First-principles data

Within r2SCAN meta-GGA, TaAl3 in I4/mmm, No. 139 (D022, uniaxial [100] tension under a fixed hydrostatic pressure of 8 GPa, all other stress components relaxed, stress and strain taken as increments from the hydrostatic state) is found to have a distance between the Ta-Al neighbours that the load stretches most (at 0% tensile strain) of 2.812 Å, a distance between the Ta-Al neighbours that the load stretches most (at 1% tensile strain) of 2.823 Å, a distance between the Ta-Al neighbours that the load stretches most (at 2.5% tensile strain) of 2.841 Å, a distance between the Ta-Al neighbours that the load stretches most (at 5% tensile strain) of 2.871 Å, a distance between the Ta-Al neighbours that the load stretches most (at 7.5% tensile strain) of 2.905 Å and a distance between the Ta-Al neighbours that the load stretches most (at 10% tensile strain) of 2.939 Å.